When CH2CNC on Ni(111) is calculated with rev-vdW-DF2, the d(C_ads–Ni_surf), shortest is 1.85 Å, the d(N_ads–Ni_surf), shortest is 2.11 Å, the max. C-N bond length (adsorbate) is 1.41 Å, the intramolecular C–C bond length of the adsorbed species is 1.43 Å and the max. C-H bond length (adsorbate) is 1.10 Å.
When the HCHO/NiAl(110) adsorption system with a bare substrate (coverage 1.08 × 10¹⁴ cm⁻², molecular state) is calculated with r2SCAN+rVV10, the length of the shortest adsorbate-to-surface C-Ni bond is 1.93 Å, the length of the shortest adsorbate-to-surface O-Al bond is 1.91 Å, the maximum adsorption-induced C–O bond length change is 0.262 Å and the maximum adsorption-induced C–H bond length change is -0.020 Å.